With binary-encounter-Bethe (BEB) theory on G0W0 levels//ωB97X-D3(BJ), we obtain for gaseous GeBr3 (name: tribromogermyl radical) (remark: not checked against measurements) an electron energy at the peak of the ionization cross section of 59 eV. With binary-encounter-Bethe (BEB) theory on G0W0 levels//ωB97X-D3(BJ), we obtain for gaseous GaCl (name: gallium monochloride) (remark: not checked against measurements) an electron energy at the peak of the ionization cross section of 66 eV. Calculations on gaseous TeH(OEt) (name: ethoxohydridotellurium) with binary-encounter-Bethe (BEB) theory on G0W0 levels//ωB97X-D3(BJ) (remark: not checked against measurements) yield an electron energy at the peak of the ionization cross section of 68 eV. With binary-encounter-Bethe (BEB) theory on G0W0 levels//ωB97X-D3(BJ), we obtain for gaseous SnCl3(NiPr2) (name: trichloro(diisopropylamido)tin) (remark: not checked against measurements) an electron energy at the peak of the ionization cross section of 71 eV. Calculations on gaseous Se(NH2)2 (name: diamidoselenium) with binary-encounter-Bethe (BEB) theory on G0W0 levels//ωB97X-D3(BJ) (remark: not checked against measurements) yield an electron energy at the peak of the ionization cross section of 68 eV. Calculations on gaseous In(SH)2 (name: bis(sulfanyl)indium) with binary-encounter-Bethe (BEB) theory on G0W0 levels//ωB97X-D3(BJ) (remark: not checked against measurements) yield an electron energy at the peak of the ionization cross section of 62 eV. Calculations on gaseous GeMe3(NCO) (name: (isocyanato)trimethylgermane) with binary-encounter-Bethe (BEB) theory on G0W0 levels//ωB97X-D3(BJ) (remark: not checked against measurements) yield an electron energy at the peak of the ionization cross section of 76 eV. With binary-encounter-Bethe (BEB) theory on G0W0 levels//ωB97X-D3(BJ), we obtain for gaseous SnH(NMe2) (name: (dimethylamido)hydridotin) (remark: not checked against measurements) an electron energy at the peak of the ionization cross section of 64 eV. With binary-encounter-Bethe (BEB) theory on G0W0 levels//ωB97X-D3(BJ), we obtain for gaseous As(OMe)3 (name: trimethoxyarsine) (remark: not checked against measurements) an electron energy at the peak of the ionization cross section of 80 eV.